{"compound": "decomposition of surface-bound Ir(CH2CHCH2)3 to surface-bound Ir(CH2CHCH2)2(CH2CHCH) and H on Ir(211) with 7.7 coadsorbed NH per nm²", "system": "1.82 nm² cell", "method": "RPBE//rev-vdW-DF2", "remark": "the layer rearranges into a higher form than its reference, and a lower one may exist", "energy of the transition state relative to the gas-phase reactant [eV]": 2.14, "energy of the transition state less that on the clean surface, both relative to the gas [eV]": 4.83}
{"compound": "reaction SiH2I2* → SiHI2* + H* on Si-terminated CoSi2(111) precovered with 2.7 Me-amd per nm²", "system": "1.49 nm² cell, Me-amd: N,N'-dimethylacetamidinate", "method": "optB88-vdW//rev-vdW-DF2", "remark": "not checked against measurements; the layer rearranges into a lower form than its reference; the layer rearranges into a higher form than its reference, and a lower one may exist; the layer has a lower arrangement that the search missed", "reaction energy (each species adsorbed separately) [eV]": -0.79}
{"compound": "SiO2 on Si(001)", "system": "Si atom (bonded to 3 Si at 2.35 to 2.45 Å; 0.0 Å from the defect's centre; 0.5 Å into the Si from the interface) at a Si dangling bond (backed by three Si) (charge -1; 0.5 Å into the Si from the interface) in a stack", "method": "r2SCAN ΔSCF on HSE06 geometries", "remark": "atoms' shifts narrowly missed their lab check; one small model of the interface; the frozen core made Si's shifts 12% too large in test molecules", "core-level Si 2p binding-energy shift (relative to the same atom without the defect) [eV]": -1.50}
{"compound": "Al(N(CH3)2)F(ad) dissociation to AlF(ad) + N(CH3)2(ad) over NiAl(100) with Al termination", "method": "RPBE//rev-vdW-DF2", "remark": "this method puts whole depositions too far uphill", "reaction energy (each species adsorbed separately) [eV]": -0.26}
{"compound": "orthorhombic AlCu3", "space_group": "Pmmn, #59", "system": "free-standing wire, 0.47 nm across and running along [100],, with the a axis shorter than b, 6 atoms per repeat, as Al2Cu4, 300 K, current along the wire", "method": "RPBE on rescaled r2SCAN geometries", "remark": "not checked against measurements", "ballistic conductance [G₀]": 4.00, "ballistic conductance per cross-sectional area [×10¹⁵ S/m²]": 1.72, "ratio to the bulk's ballistic conductance per area": 1.70, "ratio to the bulk's conductivity (at the same constant relaxation time)": 1.59}
{"compound": "non-crystalline LaAlO3", "system": "reaction Al-O + CH3OH → Al-OCH3 + H-O of one molecule with one Al-O bond, at one 1.81 Å bond picked as typical, with the attacked Al bonded to 4 O, and the leaving O to 2 Al and 2 La at angles of 94°, 97° and 158° to the bond", "method": "r2SCAN on r2SCAN+rVV10 geometries", "remark": "not checked against measurements; a learned potential made the glass; other bonds change too; the search is unsure in glasses with a metal", "energy of the molecule beside the bond before it reacts (relative to the free gas and the empty glass) [eV]": 2.36}
{"compound": "ordered Hf0.5Zr0.5O2", "space_group": "Pc, #7", "system": "Al_Hf-N_O, polar orthorhombic phase, Hf and Zr in alternate (001) planes, charge +1, at a 3-fold site of O, C1 symmetry", "method": "RPBE at r2SCAN's lattice", "bond length N-O (at the defect) [Å]": 1.425, "mean distance from Al to 2 O neighbours (for the defect's Al) [Å]": 1.847}
{"compound": "amorphous In-Ga-Zn oxide (In:Ga:Zn = 10:1:1)", "system": "In atom (neighbours O at 2.09, 2.15, 2.16 and 2.21 Å; H at 1.74 Å; nearest metal Zn at 3.12 Å; 1.74 Å from the defect) at an O vacancy holding one H (charge -1; as H on metal; the missing O was bonded to 4 In; nearest metals In at 2.0 Å, In at 2.0 Å, In at 2.5 Å, In at 2.5 Å and Zn at 3.4 Å)", "method": "HSE06 ΔSCF on r2SCAN geometries", "remark": "not checked against measurements; a learned potential made the glass; it may ionize in a larger cell; metals trap two of the electrons, and in HSE06 such forms are almost never as stable as charge +1; without the cell's charged background, about 0.2 eV higher per unit of positive charge", "core-level In 3d binding-energy shift (relative to its element's mean in the defect-free film) [eV]": -0.42}